Task: estimate the DFT-r2SCAN result for Zn substituting for Ti at the (131) twin boundary in C54 TiSi2 (substituting for Ti 0.4 Å from the boundary plane, one solute atom per 0.73 nm², with a the shortest axis and c the longest) (remark: not checked against measurements).
Answer: energy of the segregated solute minus that of the solute on a substitutional site in bulk TiSi2 -0.15 eV